DFT results

1. Pb2C in I-4m2, No. 119: PBEsol density of electronic states g(E) within roughly 0.2 eV on either side of the Fermi level 0.506 states/eV per atom